First-principles data

unsupported (111) nanosheet comprising 5 cationic layers of orthorhombic Pca21-Hf0.5Zr0.5O2, polar c axis, layer-by-layer Hf/Zr ordering, 1 adsorbed NH3 per face per 45 Å² surface unit cell by one-shot HSE06 on r²SCAN+rVV10 orbitals and geometries (remark: this method missed its lab check; sensitive to the arrangement of H; the k-mesh can miss a band edge) -> ionization energy from the bulk VBM at the positive polar surface 6.05 eV, E_vac − E_VBM(bulk) at the negative polar surface 7.59 eV
a free-standing (101) film of 5 cation layers cut from tetragonal (P42/nmc) HfO2, indexed on a 3.6 × 3.6 × 5.2 Å cell, at +3% biaxial strain, bare, held to its symmetry by r²SCAN+rVV10 (remark: the same calculation in HSE06 missed its lab check; keeps its phase only while its symmetry is held; the k-mesh can miss a band edge) -> average bulk-referenced IP of the two surfaces 7.45 eV
a free-standing (001) film of 6 cation layers cut from tetragonal (P42/nmc) ZrO2, indexed on a 3.6 × 3.6 × 5.2 Å cell, with 1 × (3 O replaced by 2 N) on each face per 26 Å² cell by HSE06 on r²SCAN+rVV10 geometries (remark: not checked against measurements; it may have no barrier to the lower form; only metastable; the k-mesh can miss a band edge) -> energy from the valence band maximum to the vacuum level (average of both surfaces) 5.41 eV, electron affinity χ (two-surface average) 2.49 eV, calculated band gap Eg (counting any surface states) 2.92 eV